Simulation summary

- CdMgO3Zn in Cm, pressure: 8 GPa: LDA computed lowest direct band-gap energy E_dir 0.802 eV
- Pt9Re in P-6m2, pressure: 3 GPa: LDA DOS within ~0.2 eV of EF 1.468 states/eV per atom
- CuInO2 in I4mm, at 8 GPa: HSEsol computed band gap 0.00 eV
- NaSr2CBr in P4mm: GGA-PBE cell parameter a 5.481 Å, unit-cell parameter c 5.121 Å, volumetric mass density 3.132 g cm⁻³, nearest-neighbor distance averaged over all atoms 2.734 Å, smallest first-neighbour distance of bromine 3.236 Å, first-shell Br bond distance (max.) 3.236 Å
- As3GaIn3P in Pm: PET-MAD-S 1.6+D3(BJ) (machine-learned potential) average volume per atom 25.9 Å^3/atom
- SrTl in Pm-3m: LDA DOS within ~0.2 eV of EF 0.547 states/eV per atom, ⟨vF⟩ 7.726 10⁵ m/s
- Nb3S4Se4W, two-dimensional crystal, εyy = +3%, other strain components zero, y in-plane and ⊥ shortest lattice vector: GFN1-xTB (tight binding) DOS within ~0.2 eV of EF 0.907 states/eV per atom, energy relative to the unstrained structure 5.543 meV atom⁻¹, uniaxial stress (tension positive) 1.663 N/m
- GeIn2O7Si in Cm, under biaxial strain of +2.4% in the (001) plane: MACE-MPA-0 (machine-learned potential) energy relative to the unstrained structure 7.509 meV atom⁻¹, average in-plane stress (tensile positive) 3.854 GPa